With Stillinger-Weber (force field), we obtain for Cd₅S₃Te₂ in No. 5 a Voigt–Reuss–Hill shear modulus of 29.35 GPa, a Young's modulus E in the Hill approximation of 74.09 GPa, an ω_max(Γ) of the simulation cell of 364.6 cm⁻¹, a ν (Hill average) of 0.262, a vL (polycrystal) of 4.112 km/s and a shear sound speed (polycrystalline) of 2.336 km/s.

With PET-OMAD-S (machine-learned potential), we obtain for intermetallic Pd₄Au in No. 71 a Voigt–Reuss–Hill shear modulus of 36.38 GPa, a Young's modulus E in the Hill approximation of 102.2 GPa, a ν (Hill average) of 0.404, a vL (polycrystal) of 4.052 km/s, a shear sound speed (polycrystalline) of 1.625 km/s and a Debye temperature ΘD from the average sound velocity of 222.1 K.